Formula & Case & Theory & Remark & Log10 of the equilibrium constant at 25 °C \\
\hline
the aqueous equilibrium [WO4]²⁻ + C6H5NO2 ⇌ [WO3(C6H4NO2)(OH)]²⁻ & ligand, in any protonation state: picolinate & r2SCAN-D4/SMD//B3LYP-D4 with no outer waters & not checked against measurements, and ωB97M-V/SMD's mean absolute error on binding constants is 9.3 log units & 1.1 \\